{"compound": "amorphous phase of Co35Ta65", "system": "liquid-quenched, initial magnetic moments all aligned", "method": "LDA on PBEsol geometries", "remark": "a learned potential made the glass", "DOS at the Fermi level [states/(eV atom)]": 0.97}
{"compound": "Pt2Al3", "space_group": "P-3m1", "system": "antisite disorder, long-range order parameter 0.00, where 1 is ordered and 0 random", "method": "GGA-PBEsol", "remark": "the lattice partly rebuilt itself on relaxing; a cell changed shape, which a film might not allow; not fully relaxed", "N(EF) [states/(eV atom)]": 0.29, "total energy per atom referenced to the perfect lattice [eV atom⁻¹]": 0.306}
{"compound": "TiAl", "space_group": "P4/mmm", "system": "free-standing 1.71 nm diameter [110] nanowire, indices of the four-atom cell, 40 atoms per repeat, as Al20Ti20", "method": "PBEsol on rescaled r2SCAN geometries", "N(EF) [states/(eV atom)]": 0.889}
{"compound": "OsSi", "space_group": "Pm-3m", "system": "free-standing 1.87 nm thick (110) film, thickness of 9 atomic planes", "method": "PBEsol + non-self-consistent spin-orbit coupling on rescaled r2SCAN geometries", "N(EF) [states/(eV atom)]": 0.365}
{"compound": "PtAl2", "space_group": "Fm-3m", "system": "free-standing 1.08 nm thick (100) film, 7-layer slab, Al-terminated on both sides", "method": "PBEsol on rescaled r2SCAN geometries", "N(EF) [states/(eV atom)]": 0.510}
{"compound": "Al", "space_group": "Fm-3m", "system": "randomly placed Mg atoms on Al sites, N_defects/N_sites = 12.0/100", "method": "r2SCAN on PBEsol geometries", "N(EF) [states/(eV atom)]": 0.36}
{"compound": "Nb3Al", "space_group": "Pm-3n", "system": "free-standing 0.77 nm diameter [111] nanowire, 24 atoms per repeat, as Al6Nb18", "method": "r²SCAN", "remark": "magnetic here, unlike the bulk, perhaps spuriously; functionals differ widely on its moments", "N(EF) [states/(eV atom)]": 0.638}
{"compound": "Mo", "space_group": "Im-3m", "system": "randomly placed Sb atoms on Mo sites, N_defects/N_sites = 12.0/100", "method": "GGA-PBEsol", "N(EF) [states/(eV atom)]": 0.59}
{"compound": "CoSi2", "space_group": "Fm-3m", "system": "randomly placed Rh atoms on Co sites, concentration 36% on the cobalt sublattice, 12.1 per 100 sites overall", "method": "r2SCAN on PBEsol geometries", "N(EF) [states/(eV atom)]": 0.28}
{"compound": "HfSi2", "space_group": "Cmcm", "system": "free-standing 0.55 nm thick (001) film, 3 atomic layers", "method": "RPBE on rescaled r2SCAN geometries", "N(EF) [states/(eV atom)]": 0.531}
{"compound": "Al2Sc", "space_group": "Fd-3m", "system": "antisite disorder, long-range order parameter S = 0.01, with 1 fully ordered and 0 fully disordered", "method": "r2SCAN on PBEsol geometries", "remark": "the lattice partly rebuilt itself on relaxing; a cell changed shape, which a film might not allow", "N(EF) [states/(eV atom)]": 0.59, "total energy per atom referenced to the perfect lattice [eV atom⁻¹]": 0.288}
{"compound": "TiSi", "space_group": "Pnma", "system": "randomly placed Si vacancies, 24% Si-site defects, equivalent to 12.0 in every 100 lattice sites, spins initialized ferromagnetically", "method": "LDA on PBEsol geometries", "remark": "the lattice partly rebuilt itself on relaxing; a cell changed shape, which a film might not allow; not fully relaxed; relaxed without spin", "N(EF) [states/(eV atom)]": 0.87}
{"compound": "Ru2Al3", "space_group": "I4/mmm", "system": "free-standing 0.63 nm diameter [110] nanowire, modeled as a periodic Al6Ru4 cell of 10 atoms", "method": "RPBE on rescaled r2SCAN geometries", "N(EF) [states/(eV atom)]": 0.849}
{"compound": "NbSi2", "space_group": "P6222", "system": "free-standing 0.87 nm diameter [0001] nanowire, 27 atoms per repeat, as Nb9Si18", "method": "PBEsol + non-self-consistent spin-orbit coupling on rescaled r2SCAN geometries", "remark": "partly reconstructed from the ideal cut; functionals differ widely on its moments", "N(EF) [states/(eV atom)]": 0.551}
{"compound": "HfN", "space_group": "Fm-3m", "system": "free-standing 0.64 nm thick (110) film, thickness of 4 atomic planes", "method": "r²SCAN", "remark": "magnetic here, unlike the bulk, perhaps spuriously; functionals differ widely on its moments", "N(EF) [states/(eV atom)]": 0.327}
{"compound": "Cu3Al", "space_group": "Pmmn", "system": "free-standing 0.98 nm diameter [001] nanowire, 28-atom periodic unit of composition Al7Cu21, a shorter than b", "method": "RPBE on rescaled r2SCAN geometries", "N(EF) [states/(eV atom)]": 0.310}
{"compound": "CuAl2", "space_group": "I4/mcm", "system": "randomly placed Ar atoms on Al sites, 2.9 per 100 lattice sites, or 4% of the Al sites", "method": "r2SCAN on PBEsol geometries", "remark": "many defects may have changed form on relaxing", "N(EF) [states/(eV atom)]": 0.31}
{"compound": "WC", "space_group": "P-6m2", "system": "free-standing 0.71 nm thick (0001) film, 5 atomic planes, W termination on each side, ordered N adsorption on the top surface at 6.8 atoms nm⁻²", "method": "PBEsol on rescaled r2SCAN geometries", "DOS at EF per conductor atom [states/(eV atom)]": 0.335}
{"compound": "Al3Sc", "space_group": "Pm-3m", "system": "free-standing 1.3 nm thick (110) film, 9 atomic planes, Al termination on each side, ordered N adsorption on the top surface at 4.2 atoms nm⁻²", "method": "PBEsol on rescaled r2SCAN geometries", "DOS at EF per conductor atom [states/(eV atom)]": 0.402}
{"compound": "Al3Y", "space_group": "P63/mmc", "system": "randomly placed Al atoms on Y sites, concentration 25% on the yttrium sublattice, 6.2 per 100 sites overall", "method": "LDA on PBEsol geometries", "N(EF) [states/(eV atom)]": 0.37}
{"compound": "Rh", "space_group": "Fm-3m", "system": "randomly placed Re atoms on Rh sites, N_defects/N_sites = 12.0/100", "method": "LDA on PBEsol geometries", "N(EF) [states/(eV atom)]": 1.1}
{"compound": "VSi2", "space_group": "P6222", "system": "free-standing 0.97 nm diameter [2-1-10] nanowire, 27 atoms per repeat, as V9Si18", "method": "PBEsol on rescaled r2SCAN geometries", "remark": "partly reconstructed from the ideal cut", "N(EF) [states/(eV atom)]": 0.690}
{"compound": "PtAl", "space_group": "P213", "system": "free-standing 1.22 nm thick (100) film, 10 atomic layers, both surfaces ending in Al/Pt, truncated 0.92 Å above the next Al/Pt layer, ordered top-side N adsorbate layer, 4.2 × 10¹⁴ atoms/cm²", "method": "RPBE on rescaled r2SCAN geometries", "DOS at EF per conductor atom [states/(eV atom)]": 0.211}
{"compound": "Al3Ir", "space_group": "P63/mmc", "system": "free-standing 0.43 nm thick (11-20) film, thickness of 2 atomic planes", "method": "PBEsol + non-self-consistent spin-orbit coupling on rescaled r2SCAN geometries", "N(EF) [states/(eV atom)]": 0.391}
{"compound": "NiSi", "space_group": "Pnma", "system": "free-standing 3 nm thick (010) film, 18-atomic-layer slab, ordered N adsorption on the top side at a coverage of 3.5 × 10¹⁴ atoms/cm²", "method": "PBEsol on rescaled r2SCAN geometries", "DOS at EF per conductor atom [states/(eV atom)]": 0.263}
{"compound": "V3Si", "space_group": "Pm-3n", "system": "randomly placed V atoms on Si sites, concentration 25% on the silicon sublattice, 6.2 per 100 sites overall", "method": "r2SCAN on PBEsol geometries", "N(EF) [states/(eV atom)]": 1.2}
{"compound": "Ta", "space_group": "Im-3m", "system": "randomly placed W atoms on Ta sites, 25.0 per 100 lattice sites", "method": "r2SCAN on PBEsol geometries", "N(EF) [states/(eV atom)]": 0.95}
{"compound": "Ru", "space_group": "P63/mmc", "system": "free-standing 1.17 nm thick (10-10) film, 10-layer slab, Ru-terminated on both sides with an as-cut outer interlayer spacing of 0.78 Å, ordered Cl adlayer on the top surface at 8.7 atoms/nm²", "method": "RPBE on rescaled r2SCAN geometries", "remark": "functionals differ widely on its moments", "DOS at EF per conductor atom [states/(eV atom)]": 1.27}
{"compound": "ZrSi2", "space_group": "Cmcm", "system": "free-standing 0.84 nm diameter [001] nanowire, 12 atoms per repeat, as Zr4Si8", "method": "r²SCAN", "remark": "magnetic here, unlike the bulk, perhaps spuriously; another spin state competes", "N(EF) [states/(eV atom)]": 0.366}
{"compound": "PdSi", "space_group": "Pnma", "system": "free-standing 1.84 nm thick (001) film, 24 atomic layers, both faces Si-terminated and cut 0.73 Å above the next Pd layer", "method": "RPBE on rescaled r2SCAN geometries", "N(EF) [states/(eV atom)]": 0.343}
{"compound": "RuSi", "space_group": "Pm-3m", "system": "free-standing 0.87 nm diameter [111] nanowire, modeled as a periodic Ru12Si12 cell of 24 atoms", "method": "r²SCAN", "N(EF) [states/(eV atom)]": 0.568}
{"compound": "Re", "space_group": "P63/mmc", "system": "free-standing 0.42 nm thick (10-11) film, atomic layers: 4, termination: Re (both surfaces), as-cut outer layer spacing: 0.35 Å", "method": "PBEsol on rescaled r2SCAN geometries", "N(EF) [states/(eV atom)]": 1.25}